{"formula": "cubic ordered In₀.₂₅Al₀.₇₅P", "sg": "P-43m", "case": "substitutional magnesium on the aluminum site", "xc": "the study of a defect (r2SCAN, against HSE06's band edges, with one trapped carrier's self-interaction removed)", "energy of formation of the defect with the Fermi energy at the gap centre, in the growth limit that favours it [eV]": 0.48}
{"formula": "La2NiO4", "sg": "P42/ncm", "case": "(100) surface", "xc": "the study of adsorption in HSE06 (starting from r2SCAN's structures)", "energy of adsorption of OH from the Heyd–Scuseria–Ernzerhof (HSE06) functional [eV]": 0.14}
{"formula": "(10-10) hexagonal Mo₃RaTe₃ surface", "sg": "P6₃/m", "xc": "r2SCAN+rVV10", "surface energy σ [J/m^2]": 0.48}
{"formula": "C11b Al₂Fe", "case": "non-spin-polarized", "xc": "r²SCAN", "average volume per atom [Å3/atom]": 12.4}
{"formula": "(110) cubic Sr₄SiAs₄ surface", "sg": "P-43n", "xc": "r2SCAN+rVV10", "surface energy σ [J/m^2]": 1.12}
{"formula": "orthorhombic ZnCs₂Br₄", "sg": "Pnma", "xc": "r2SCAN+rVV10", "modulus of rigidity [GPa]": 7, "Young's modulus E [GPa]": 18}
{"formula": "CaCu3Mn2Ru2O12", "sg": "C2/m", "xc": "r²SCAN", "modulus of rigidity [GPa]": 107, "Young's modulus E [GPa]": 276}
{"formula": "cubic PtNi₄U", "sg": "F-43m", "case": "neutral missing nickel atom", "xc": "r²SCAN", "vacancy-induced Δμ_tot [μB]": -0.44}
{"formula": "(110) monoclinic CoMgAs₂O₇ surface", "sg": "P2₁/c", "xc": "r2SCAN+U", "energy of adsorption of H₂O at a metal or metalloid ion site [eV]": -1.11, "energy of adsorption of NH₃ at a metal or metalloid ion site [eV]": -1.23, "adsorption energy difference (H₂O minus NH₃) at a metal or metalloid cation site [eV]": 0.12}
{"formula": "cubic SnGaCo", "sg": "F-43m", "xc": "the RPA on formation and cohesion (on r2SCAN's orbitals)", "cohesive energy in the random-phase approximation [eV/atom]": 3.54}
{"formula": "triclinic Fe₈TaO₃₂P₇", "sg": "P1", "xc": "r2SCAN+U", "theoretical density [g cm⁻³]": 2.76, "E_compound − E_competing phases [meV/atom]": 59}
{"formula": "orthorhombic Nb₄Tl₄O₁₃", "sg": "Pmma", "case": "neutral missing oxygen atom", "xc": "r2SCAN+rVV10", "vacancy-induced Δμ_tot [μB]": 0.00}